Calculated properties

Q: What does PET-OMat-S (machine-learned potential) give for HgPd2Ag in Fm-3m?
A: The mean atomic volume is 17.3 Å³ per atom.

Q: What does PET-OMAD-S (machine-learned potential) give for B2Al3N4P in I-4m2?
A: The mean atomic volume is 9.8 Å³ per atom.

Task: estimate the PBE0 result for manganese hexafluorozirconate in R-3.
Answer: net magnetic moment μ 0.62 Bohr magnetons per atom

Task: estimate the HSE06+D3 result for Cl in Cmce (at 3 GPa).
Answer: calculated smallest valence-to-conduction band gap at the same k-point 4.262 eV

Task: estimate the SevenNet-l3i5 (machine-learned potential) result for Zr4As3O in Cmmm.
Answer: wavenumber of the lowest-lying optical phonon at the Brillouin zone centre (negative if imaginary) 38.55 1/cm

Q: What does DFT (LDA) give for CsKTeSe in P3m1 (+2.4% axial strain along [11-20] at fixed cross-section)?
A: The calculated smallest valence-to-conduction band gap at the same k-point is 0.919 eV.

Q: What does r2SCAN+D3(BJ) give for C14N2H6SeS in P1 (at 1.5 GPa)?
A: The wavenumber of the lowest-lying optical phonon at the Brillouin zone centre (negative if imaginary) is 57.78 1/cm.

Q: What does PBEsol+D3 give for Ba2AgAu4Sb3 in P-4m2?
A: The calculated bandgap energy is 0.00 eV.

Q: What does PET-OMat-S (machine-learned potential) give for LaFeGa5 in P4/mmm (remark: not the ground state)?
A: The bulk elastic modulus is 73 GPa.

Q: What does G0W0+BSE give for C10H10Cl2HgN6O2 in P-1?
A: The EB of the lowest-lying direct exciton is 2.318 eV and the real part of the complex refractive index at 589 nm with excitonic effects is 1.782.

Q: What does rSCAN give for MgLiCuSnSTe3 in P1 (remark: doubtful: it includes the strain energy of another functional's geometry)?
A: The heat of formation is -0.67 eV per atom.

Task: estimate the AM05 result for Sr2Bi2O2Se3 in C2/m (at 4 GPa).
Answer: calculated bandgap energy 1.08 eV

Task: estimate the DFT (r2SCAN) result for Ba4ZrTaRu2O12 in R-3m (biaxial ε∥ = +1%, (0001) plane).
Answer: net magnetic moment μ 0.15 Bohr magnetons per atom

Q: What does PET-OMat-S (machine-learned potential) give for Ag5Cu4 in I4/mmm?
A: The heat of formation is 0.04 eV per atom.

Q: What does DFT (r2SCAN) give for Ba2Sc2O5 in Pbam (at 8 GPa)?
A: The median optical transition energy is 8.967 eV.

Task: estimate the DFT (PBEsol) result for BaSiO3 in R-3m (-1.5% biaxial strain in the (0001) plane).
Answer: mean atomic volume 11.4 Å³ per atom

Task: estimate the TPSS result for MoWO6 in P4mm.
Answer: calculated smallest valence-to-conduction band gap at the same k-point 0.285 eV

Q: What does DFT (PBEsol) give for MgZn3Se2Te2 in Pmm2 (remark: without LO-TO splitting)?
A: The highest-frequency Γ mode without LO–TO splitting is 305 1/cm.

Task: estimate the DFT (PBEsol) result for Lu9Al3O2 in P-3m1 (constrained to the Sc9Al3O2 lattice).
Answer: calculated bandgap energy 0.00 eV

Q: What does HISS give for Mn7CuO8 in P4/mmm (constrained to the Mg7CuO8 lattice)?
A: The net magnetic moment μ is 2.14 Bohr magnetons per atom.

Task: estimate the DFT (r2SCAN) result for NbRu5Al4 in P4/mmm.
Answer: density of states N(E) averaged over approximately EF ± 0.2 eV 0.581 states/eV per atom

Task: estimate the MACE-MPA-0 (machine-learned potential) result for Cu8Ru in I4/mmm.
Answer: wavenumber of the lowest-lying optical phonon at the Brillouin zone centre (negative if imaginary) 122.5 1/cm

Task: estimate the SevenNet-0 (machine-learned potential) result for Ga3Al2N4P in Cm.
Answer: wavenumber of the lowest-lying optical phonon at the Brillouin zone centre (negative if imaginary) 97.36 1/cm

Q: What does MACE-MPA-0 (machine-learned potential) give for TiPt2Al in P4/mmm?
A: The isotropic shear modulus μ (Hill approximation) is 76.70 GPa, the Hill Young's modulus EH is 204.2 GPa, the second-order elastic constant C11 is 248.6 GPa, the second-order elastic constant C12 is 162.0 GPa, the second-order elastic constant C13 is 167.8 GPa and the second-order elastic constant C33 is 338.9 GPa.